Simulation summary

Task: estimate the r²SCAN result for Zn3CoTaN4 (Pnma, orthorhombic).
Answer: density 6.87 g/cm³, energy above competing phases 139 meV/atom and cohesive energy 4.36 eV/atom

Q: What does r²SCAN give for TiPtCu2 (P21/m, monoclinic)?
A: The density is 11.30 g/cm³, the cohesive energy is 5.01 eV/atom and the states at Fermi level is 0.661 per eV per atom.

Task: estimate the r²SCAN result for Cu4Si3 (Amm2, orthorhombic).
Answer: density 5.80 g/cm³, energy above competing phases 59 meV/atom, cohesive energy 4.22 eV/atom and states at Fermi level 0.19 per eV per atom

Task: estimate the r²SCAN+rVV10 result for CdMoTe2 (C2/m, monoclinic).
Answer: density 6.35 g/cm³, energy above competing phases 48 meV/atom, cohesive energy 3.42 eV/atom and states at Fermi level 0.19 per eV per atom